[DFT-r2SCAN] V₄C₂InSn (P6̄m2, No. 187): elastic constant C44 = 106.8 GPa, Poisson's ratio (Hill average) = 0.253, longitudinal speed of sound in a polycrystal = 6.227 km/s, transverse speed of sound in a polycrystal = 3.580 km/s, elastic Debye temperature = 499.8 K
[DFT-PBEsol] SrZn₂PbTe₄ (P2/m, No. 10): volume = 28.5 Å³/atom
[HLE17] KYO₂ (P6₃/mmc, No. 194), pressure: 10 GPa: calculated band gap = 5.14 eV
[GW (G0W0@PBE)] ordered Hf₀.₅Ti₀.₅O₂ (Pm, No. 6), in the HfZrO₄ lattice: calculated band gap = 3.69 eV [measured: Hf0.5Ti0.5O2 (orthorhombic, Pbcn): optical gap = 3.42 eV (film, as deposited, indirect allowed transition, XPS Hf:Ti 0.48:0.52, optical absorption)]
[DFT-r2SCAN] Ta₃VMn₄Co₈ (Pm3̄m, No. 221), +0.5% equibiaxial strain in (111): magnetic moment = 1.50 μB/atom
[DFT-HSE06] TiVMo2N2 (Amm2): volume = 11.6 Å³/atom
[DFT-HSE06] chalcopyrite MgGeP₂, +2% equibiaxial strain in (001): lattice constant a = 5.869 Å, lattice constant c = 10.32 Å, density = 2.970 g/cm³, mean distance to the nearest neighbour = 2.390 Å, shortest distance from Ge to its first shell of neighbours = 2.333 Å, longest distance from Ge to its first shell of neighbours = 2.333 Å [measured: unstrained MgGeP2 (sphalerite, F-43m): density = 2.92 g/cm³ (298 K, X-ray)]
[MACE-MPA-0 (machine-learned potential)] Sc₆FeAg₂ (Amm2, No. 38), +1.6% (010) biaxial strain, out-of-plane dimension fixed (remark: doubtful): energy relative to the unstrained cell = 3.974 meV/atom, mean in-plane stress, positive in tension = 1.820 GPa
[PET-OMat-S (machine-learned potential)] YFe₂Sn₂ (I4/mmm, No. 139): lowest optical phonon at the zone centre (negative if imaginary) = -41.64 cm⁻¹
[EAM (force field)] TiCoPtAl (I4̄m2, No. 119) (remark: doubtful: it relaxed to a cell whose proportions differ from the given one's by over 8%): elastic constant C44 = 77.40 GPa, Poisson's ratio (Hill average) = 0.363, longitudinal speed of sound in a polycrystal = 5.149 km/s, transverse speed of sound in a polycrystal = 2.385 km/s, elastic Debye temperature = 326.7 K
[DFT-PBEsol] Cd₂Ti₂SnO₈ (C2/m, No. 12): static dielectric constant = 23.3
[vdW-DF-cx] Cs₃RhClF₅ (Cm, No. 8), in the Rb₃RhClF₅ lattice (remark: doubtful): electron effective mass = 2.87 m_e